Simulation summary

r2SCAN meta-GGA predicts that O on P's site next to a vacancy of In in zinc-blende InP (F-43m) (charge -2, C3v symmetry) (remark: the cell may be too small) has a mean O–In distance over 3 neighbors of the defect O atom in a 64-site cell with one k-point of 2.188 angstrom and a net μ_spin of 0 μB.